Calculated properties

LaThGe₂MoN₇ [Cmm2, #35]
functional: Meep, on r2SCAN with the gap of HSE06
metalens zone efficiency at 532 nm: 70 %

ZrTiNb2O6N2 [P-1]
functional: Meep, on r2SCAN with the gap of HSE06
metalens zone efficiency at 532 nm: 72 %

La₂Ac₄O₆Te₃ [Fmmm, #69]
functional: Meep, on r2SCAN+rVV10 with the gap of HSE06
metalens zone efficiency at 532 nm: 65 %

La₂ZrTiO₄N₂ [P2₁, #4]
functional: Meep, on r2SCAN with the gap of HSE06
metalens zone efficiency at 532 nm: 36 %

BaCaMgTe₃ [Cmcm, #63]
functional: Meep, on r2SCAN with the gap of HSE06
metalens zone efficiency at 532 nm: 68 %

SiTe₂ [I-42d, #122]
functional: Meep, on r2SCAN with the gap of HSE06
metalens zone efficiency at 532 nm: 78 %

Al₂CS [P-3m1, #164]
functional: Meep, on r2SCAN with the gap of HSE06
metalens zone efficiency at 532 nm: 49 %

Th₄TiGe₄MoN₁₄ [P1, #1]
functional: Meep, on r2SCAN with the gap of HSE06
metalens zone efficiency at 532 nm: 67 %

ZnB2Se4 [I-42m]
functional: Meep, on r2SCAN+rVV10 with the gap of HSE06
metalens zone efficiency at 532 nm: 38 %

LaAgTi₂O₆ [R32, #155]
functional: Meep, on r2SCAN with the gap of HSE06
metalens zone efficiency at 532 nm: 61 %

Ba₂SrTe₃ [Immm, #71]
functional: Meep, on r2SCAN with the gap of HSE06
metalens zone efficiency at 532 nm: 63 %

Tl₂Ta₃NbO₁₁ [C2/c, #15]
functional: Meep, on r2SCAN with the gap of HSE06
metalens zone efficiency at 532 nm: 63 %

Ca₂Ta₂O₇ [Fd-3m, #227]
functional: Meep, on r2SCAN with the gap of HSE06
metalens zone efficiency at 532 nm: 31 %

La₂HfTiO₄N₂ [P2₁, #4]
functional: Meep, on r2SCAN with the gap of HSE06
metalens zone efficiency at 532 nm: 63 %

ZrNbO₃N [P-1, #2]
functional: Meep, on r2SCAN with the gap of HSE06
metalens zone efficiency at 532 nm: 68 %

Pb₃Ti₄SnW₄O₂₄ [P1, #1], gap: G0W0, wavelength: 532, pitch: 239, height: 266
functional: Meep, on r2SCAN with the gap of G0W0@r2SCAN
metalens zone efficiency at 532 nm: 60 %

PbTi₂GeW₂O₁₂ [Pc, #7]
functional: Meep, on r2SCAN with the gap of HSE06
metalens zone efficiency at 532 nm: 69 %

Ac2O2Te [I4/mmm]
functional: Meep, on r2SCAN+rVV10 with the gap of HSE06
metalens zone efficiency at 532 nm: 62 %

zinc-blende ScN
functional: Meep, on r2SCAN with the gap of HSE06
metalens zone efficiency at 532 nm: 61 %